DFT results

| crystal | space group | theory | remark | result |
|---|---|---|---|---|
| NaTaB₂O₆ | P3̄1c | HSE | - | calculated least direct gap 5.80 eV |
| InPb₂SbO₆ | R3 | HSE | - | formation energy -1.3 eV/atom |
| GaY₄Ge₃ | Pmm2 | r²SCAN | - | volume 23 Å³/atom |
| potassium scandium double molybdate | P3̄m1 | r²SCAN | - | volume 17 Å³/atom |
| Ni₃LiO₄ | Cmmm | r²SCAN+U | the magnetic order is undecided | net magnetic moment 0.1 μB/atom |
| cadmium monochloride | Cmc2₁ | r²SCAN+rVV10 | - | volume 27 Å³/atom |
| RbBH4 | P42/nmc | HSE | - | calculated least direct gap 7.27 eV |
| CdSr₂As₂ | Cmc2₁ | HSE | - | calculated least direct gap 1.19 eV; density 5.00 g/cm³ |
| FeCaLiN₂ | C2/m | r²SCAN | - | formation energy -0.7 eV/atom |
| LaSBr | Pnma | r²SCAN, of the electrons alone, at long wavelengths | - | refractive index 2.366; birefringence 0.021 |
| BiCaLiSe₃ | Cm | r²SCAN+rVV10 | - | density 5.50 g/cm³; energy above competing phases 25 meV/atom; cohesive energy 3.72 eV/atom |
| Zr₂O | P3̄m1 | r²SCAN | - | density 6.84 g/cm³; energy above competing phases 74 meV/atom; states at Fermi level 0.29 per eV per atom |